## underdense amorphous InGaZnO₄ of density 5.24 g/cm³, O atom (neighbours Ga at 1.88 Å (which has 4 O), Ga at 1.96 Å (3 O), Zn at 2.02 Å (4 O), Zn at 2.20 Å (4 O); 3.05 Å from the defect) at an O vacancy holding one H (charge 0; as H on metal; the missing O was bonded to 2 Ga and 1 Zn; nearest metals Zn at 1.6 Å, Ga at 1.9 Å, Ga at 2.7 Å, Zn at 2.8 Å and Zn at 3.6 Å)
HSE06 on r²SCAN geometries results
remark: a learned potential made the glass; this form is never the stable one in HSE06
net s spin on the atom (in its PAW sphere): 0.008 electrons
net p spin on the atom (in its PAW sphere): 0.049 electrons

## amorphous Ga-Zn oxide (Ga:Zn = 5:1), H atom (neighbours Zn at 1.74 Å (which has 4 O), Ga at 2.03 Å (3 O); nearest O at 2.48 and 2.61 Å; H at 1.82 Å) with the most spin in its sphere at an O vacancy holding two H (charge +1; as two H on metals; the missing O was bonded to 2 Ga and 1 Zn; nearest metals Ga at 1.8 Å, Ga at 2.2 Å, Zn at 2.3 Å, Ga at 2.9 Å and Ga at 3.2 Å)
r²SCAN results
remark: a learned potential made the glass; the structure isn't a minimum in HSE06; this form is never the stable one in HSE06
net s spin on the atom (in its PAW sphere): 0.246 electrons